Simulation summary

* gas-phase dissociation InMe2Ph → InMePh + CH3: CCSD(T)//ωB97X-D3(BJ) (remark: not checked against measurements) bond cleavage energy at 0 K 2.76 eV